DFT results

Formula, Symmetry, Method, Result
Mg6 Ni1 O8, #225, r2SCAN+U, square root of the per-axis mean-square displacement (MSD) of Mg at 298 K 0.064 Å; square root of the per-axis mean-square displacement (MSD) of Ni at 298 K 0.048 Å; square root of the per-axis mean-square displacement (MSD) of O at 298 K 0.063 Å
Cd1 Li2 O4 Si1, #62, r2SCAN, square root of the per-axis mean-square displacement (MSD) of Li at 298 K 0.104 Å; square root of the per-axis mean-square displacement (MSD) of Cd at 298 K 0.095 Å; square root of the per-axis mean-square displacement (MSD) of Si at 298 K 0.070 Å; square root of the per-axis mean-square displacement (MSD) of O at 298 K 0.089 Å
Pd1 Sn4, #68, r2SCAN, square root of the per-axis mean-square displacement (MSD) of Pd at 298 K 0.099 Å; square root of the per-axis mean-square displacement (MSD) of Sn at 298 K 0.113 Å
MgH4S2I2, Cmm2, r2SCAN+rVV10, square root of the per-axis mean-square displacement (MSD) of Mg at 298 K 0.154 Å; square root of the per-axis mean-square displacement (MSD) of H at 298 K 0.292 Å; square root of the per-axis mean-square displacement (MSD) of S at 298 K 0.175 Å; square root of the per-axis mean-square displacement (MSD) of I at 298 K 0.158 Å
HoFeO3 perovskite, -, r2SCAN+U, square root of the per-axis mean-square displacement (MSD) of Ho at 298 K 0.067 Å; square root of the per-axis mean-square displacement (MSD) of Fe at 298 K 0.062 Å; square root of the per-axis mean-square displacement (MSD) of O at 298 K 0.075 Å
Ba4PdO6, R-3c, r2SCAN, square root of the per-axis mean-square displacement (MSD) of Ba at 298 K 0.090 Å; square root of the per-axis mean-square displacement (MSD) of Pd at 298 K 0.066 Å; square root of the per-axis mean-square displacement (MSD) of O at 298 K 0.093 Å
F7 In1 Na2 Ni1, #62, r2SCAN+U, square root of the per-axis mean-square displacement (MSD) of Na at 298 K 0.139 Å; square root of the per-axis mean-square displacement (MSD) of Ni at 298 K 0.079 Å; square root of the per-axis mean-square displacement (MSD) of In at 298 K 0.081 Å; square root of the per-axis mean-square displacement (MSD) of F at 298 K 0.119 Å
C4 Fe1 Y2, #72, r2SCAN, square root of the per-axis mean-square displacement (MSD) of Y at 298 K 0.069 Å; square root of the per-axis mean-square displacement (MSD) of Fe at 298 K 0.067 Å; square root of the per-axis mean-square displacement (MSD) of C at 298 K 0.075 Å
HgBeTe2, I-42d, r2SCAN+rVV10, square root of the per-axis mean-square displacement (MSD) of Hg at 298 K 0.149 Å; square root of the per-axis mean-square displacement (MSD) of Be at 298 K 0.116 Å; square root of the per-axis mean-square displacement (MSD) of Te at 298 K 0.106 Å
LiSrP, P63/mmc, r2SCAN, square root of the per-axis mean-square displacement (MSD) of Li at 298 K 0.131 Å; square root of the per-axis mean-square displacement (MSD) of Sr at 298 K 0.100 Å; square root of the per-axis mean-square displacement (MSD) of P at 298 K 0.093 Å
ordered Hg0.5Cd0.5Se, #156, r2SCAN+rVV10, square root of the per-axis mean-square displacement (MSD) of Hg at 298 K 0.215 Å; square root of the per-axis mean-square displacement (MSD) of Cd at 298 K 0.160 Å; square root of the per-axis mean-square displacement (MSD) of Se at 298 K 0.150 Å
Hf1 O5 Y2, #62, r2SCAN, square root of the per-axis mean-square displacement (MSD) of Y at 298 K 0.080 Å; square root of the per-axis mean-square displacement (MSD) of Hf at 298 K 0.060 Å; square root of the per-axis mean-square displacement (MSD) of O at 298 K 0.097 Å